Computed values

SrGe(PO4)2 [C2/m] by DFT-HSE06 -> calculated band gap 6.46 eV
tetragonal AlCoZr4 [P4/mcc] by DFT-r2SCAN -> net magnetic moment μ 0.00 μ_B/atom